DFT results

According to RPBE on rescaled r2SCAN geometries, O migration by the interstitial mechanism in TiSi2 (Cmcm) (remark: not checked against measurements; reaching this path from the most stable site may cost more) has a migration barrier for diffusion along [001] (without zero-point energy) of 0.59 eV and a migration barrier for diffusion along [001] (with zero-point energy from r2SCAN) of 0.57 eV.